DFT results

1. Mg$_{4}$H$_{7}$F (Amm2): PBEsol mean atomic volume 10.2 Å³ per atom
2. TaV$_{2}$WO$_{8}$ (Cmm2), same cell size and shape as TaNb$_{2}$WO$_{8}$: PBEsol density of states within about 0.4 eV of the Fermi energy 0.426 states/eV per atom, spin polarization near E$_{F}$ 28.54 %
3. BaV$_{6}$O$_{16}$ (Amm2): r2SCAN magnetic moment 0.00 μB per atom
4. Sc$_{2}$Ge$_{2}$Te$_{5}$ (P$\bar{3}$m1): GW (G0W0 from PBE) computed direct band gap 1.002 eV
5. Nb$_{6}$SiAs (Pm$\bar{3}$), same cell size and shape as V$_{6}$SiAs: r2SCAN density of states within about 0.2 eV of the Fermi energy 0.772 states/eV per atom
6. AgAu2Sn (F-43m): PBE formation energy from the elements -0.03 eV atom⁻¹
7. In2AlP2Bi (P3m1): PET-OMAD-S (machine-learned potential) mean atomic volume 26.9 Å³ per atom
8. InBN$_{2}$ (P$\bar{4}$m2): PBEsol lowest optical phonon frequency at Γ (imaginary shown as negative) 242.7 cm^-1
9. Bi$_{4}$AsO$_{4}$Br (C2/m), -3% biaxial (001) strain at constant perpendicular cell length: PBE average nearest-neighbor distance ⟨d$_{NN}$⟩ 2.422 Å, d$_{min}$(Bi–first shell) 2.236 Å, longest Bi–X distance (X = first-shell neighbor) 2.391 Å
10. AgInCuSn (Pm): LDA (remark: doubtful: it includes the strain energy of another functional's geometry) formation energy from the elements 0.10 eV atom⁻¹
11. AlB$_{3}$N$_{2}$Sb$_{2}$ (Pmm2): r²SCAN+rVV10 density of states within about 0.2 eV of the Fermi energy 0.093 states/eV per atom
12. ordered MoS$_{1.25}$Se$_{0.75}$ (P3m1): PBE+D3(BJ) unit cell dimension a 3.195 Å, c 24.66 Å, density 5.948 g/cm^3, average nearest-neighbor distance ⟨d$_{NN}$⟩ 2.443 Å
13. HfRu$_{3}$AlN$_{3}$ (P$\bar{6}$m2), same cell size and shape as HfTi$_{3}$AlN$_{3}$: optB88-vdW density of states within about 0.4 eV of the Fermi energy 0.526 states/eV per atom
14. AlTaO$_{4}$ (P2/c): HSE06@PBE computed direct band gap 5.683 eV
15. ordered Sn$_{0.2}$Si$_{0.3}$Ge$_{0.5}$ (Imm2): GFN1-xTB (tight binding) incompressibility 73 GPa
16. WVO$_{4}$ (Cmmm): PBE mean atomic volume 10.9 Å³ per atom